Calculated properties

We ran HSE06 on a learned potential's paths on Be migration by the vacancy mechanism in Cd3BeS4 (I-42m) (charge: 2, path: the easiest) and found that its migration barrier via the ion's own sites only is 1.85 eV.